At the ωB97M-V without VV10//ωB97X-D3(BJ) level, gaseous SeH(NiPr2) (name: (diisopropylamido)hydridoselenium) shows a dipole moment of 1.37 D.
According to ωB97M-V without VV10//ωB97X-D3(BJ), gaseous TeH(hmds) (name: (bis(trimethylsilyl)amido)hydridotellurium) has a dipole moment of 0.29 D.
At the rev-vdW-DF2 level, gaseous CuGa2(C5H10O2)2(tBu)4 (C5H10O2 has SMILES CC(C)(C[O-])C[O-]) (from the crystal with space group P-1, 3 formula units per primitive cell, an ordered model of a disordered crystal) shows a dipole moment of 1.04 D, a mean Cu-O bond length of 1.927 Å, a mean Ga-O bond length of 1.986 Å and a mean Ga-C bond length of 2.006 Å.
According to ωB97X-D3(BJ), gaseous RhH(Me-amd)(PH2)(CO)2 (Me-amd: N,N'-dimethylacetamidinate) has a dipole moment of 2.70 D.
According to rev-vdW-DF2, gaseous Sm(C4H14NSi2)3(thf)2 (C4H14NSi2 has SMILES C[SiH](C)[N-][SiH](C)C) (from the crystal with space group P21/c, 4 formula units per primitive cell) has a dipole moment of 1.45 D, a mean Sm-N bond length of 2.327 Å and a mean Sm-O bond length of 2.464 Å.
According to PBE0-D3(BJ), gaseous CH2CCHCHCHCCH has a dipole moment of 0.93 D, a HOMO energy of -6.49 eV, a calculated HOMO-LUMO gap of 5.05 eV, a zero-point energy of 260.7 kJ/mol and a standard entropy at 298 K of 349 J/(mol K).
At the ωB97X-D3(BJ) level, gaseous Mo(C2H5)(EtCp)2I shows a dipole moment of 6.27 D.
At the ωB97X-D3(BJ) level, gaseous Nb(PH2)Cl4 shows a dipole moment of 0.96 D.
At the ωB97X-D3(BJ) level, gaseous Ni(CH2CHCH2)(CH3S) shows a dipole moment of 3.42 D.
According to rev-vdW-DF2, gaseous OsF6 (from the crystal with space group Pnma, 4 formula units per primitive cell) (remark: a free molecule's electronic state is unsure) has a dipole moment of 0.00 D, a lowest harmonic wavenumber of 166 cm-1 and a mean Os-F bond length of 1.868 Å.
According to ωB97X-D3(BJ), gaseous Zn(C2H5)(OOH) has a dipole moment of 1.97 D.
According to ωB97X-D3(BJ), gaseous In(CH3)(OH)2 has a dipole moment of 3.13 D.
According to rev-vdW-DF2, gaseous Dy(C5Me5)2(C5HMe4) (C5HMe4 has SMILES Cc1c(C)c(C)[cH-]c1C) (from the crystal with space group P$\bar{1}$, 4 formula units per primitive cell) has a dipole moment of 2.98 D and a mean Dy-C bond length of 2.650 Å.
At the ωB97X-D3(BJ) level, gaseous Ti(GeH2I)I3 (remark: a species has a lower, rearranged form) shows a dipole moment of 1.73 D.
According to ωB97X-D3(BJ), gaseous Ti(SiF2CH3)Cl3 has a dipole moment of 2.02 D.
According to ωB97X-D3(BJ), gaseous Ti(CH3)4 has a dipole moment of 0.00 D.
According to ωB97X-D3(BJ), gaseous NbH3(CH3O)Cp has a dipole moment of 2.85 D.
At the ωB97X-D3(BJ) level, gaseous RuH(dmbd)F(CO)2 (dmbd: 2,3-dimethylbutadiene) shows a dipole moment of 5.73 D.
According to ωB97X-D3(BJ), gaseous Nb(GeH2F)F4 has a dipole moment of 2.91 D.
According to ωB97M-V without VV10//ωB97X-D3(BJ), gaseous AlCl2(hmds) (name: (bis(trimethylsilyl)amido)dichloroaluminium) has a dipole moment of 2.80 D.
According to rev-vdW-DF2, gaseous HfC20H40O5, the monomer of Hf2(thd)2(OiPr)6 (from the crystal with space group P-1, 1 formula unit per primitive cell, an ordered model of a disordered crystal) has a dipole moment of 3.02 D and a lowest harmonic wavenumber of 8 cm-1.
At the rev-vdW-DF2 level, gaseous Pt(cod)(Me)Br (from the P212121 structure with 4 formula units per primitive unit cell) shows a dipole moment of 6.20 D, a lowest harmonic wavenumber of 62 cm-1, a mean Pt-Br bond length of 2.449 Å and a mean Pt-C bond length of 2.181 Å.
At the ωB97X-D3(BJ) level, gaseous W(CH3)5(OH) shows a dipole moment of 1.18 D.
At the ωB97X-D3(BJ) level, gaseous RhH(SH)Cl(CO) shows a dipole moment of 2.96 D.